First-principles data

[transition-state theory on HSE06-D3(BJ)//r2SCAN+rVV10] H-terminated Si(110), reaction GeH4(g) + H* → GeH3* + H2(g) (exchange with a surface group; the molecule's Ge atom gives one of its own H atoms to the leaving group, and takes the surface's) at a surface Si atom, 1.25 nm² simulation cell (remark: not checked against measurements): lg(r/s⁻¹) per free surface site, gas → TS, 1 Torr, 400 °C = -9.2, lg(r/s⁻¹) per free surface site, gas → TS, 1 Torr, 600 °C = -5.8, lg(r/s⁻¹) per free surface site, gas → TS, 1 Torr, 800 °C = -3.6, lg(r/s⁻¹) per free surface site, gas → TS, 1 Torr, 1000 °C = -2.1, log10 of the rate constant in s⁻¹ from the adsorbed state at 400 °C = -1.9
[transition-state theory on HSE06-D3(BJ)//r2SCAN+rVV10 with a ωB97M-V cluster correction] α-cristobalite SiO2(101) with 4.9 single silanols per nm², etch step (*O)SiF3 + COF2(g) → *OCOF + SiF4(g) (COF2 breaking the last Si-O back bond; once the site has reacted with 2 HF), 1.63 nm² cell (remark: r2SCAN+rVV10 missed its lab check on barriers): common logarithm of the rate in s⁻¹ per empty site for crossing the barrier from the gas at 1 Torr and 25 °C = -38.3, common logarithm of the rate in s⁻¹ per empty site for crossing the barrier from the gas at 1 Torr and 250 °C = -22.5, common logarithm of the rate in s⁻¹ per empty site for crossing the barrier from the gas at 1 Torr and 600 °C = -13.9, log10 of the rate constant in s⁻¹ for reaction from the adsorbed state at 25 °C = -32.0, log10 of the rate constant in s⁻¹ for reaction from the adsorbed state at 250 °C = -14.5, log10 of the rate constant in s⁻¹ for reaction from the adsorbed state at 600 °C = -5.1